Simulation summary

YAm5N6 (C2/m) was studied in r²SCAN, where its per-atom electron population of the occupied Y(4d) states equals 1.4, its normalized first moment of the occupied Y 4d projected density of states about EF equals -2.56 eV, its per-atom electron population of the occupied Am(6d) states equals 1.4, its normalized first moment of the occupied Am 6d projected density of states about EF equals -2.68 eV, its per-atom electron population of the occupied Am(5f) states equals 6.3 and its normalized first moment of the occupied Am 5f projected density of states about EF equals -0.74 eV.
TbCu2Ge2 (I4/mmm) was studied in r²SCAN, where its per-atom electron population of the occupied Tb(5d) states equals 2.3, its normalized first moment of the occupied Tb 5d projected density of states about EF equals -2.92 eV, its per-atom electron population of the occupied Cu(3d) states equals 9.7, its normalized first moment of the occupied Cu 3d projected density of states about EF equals -3.65 eV, its per-atom electron population of the occupied Ge(4s) states equals 1.4 and its normalized first moment of the occupied Ge 4s projected density of states about EF equals -9.43 eV.